First-principles data

r²SCAN run on TiGa2Al3 (P-4m2, tetragonal) finished: E_form = -0.2 eV atom⁻¹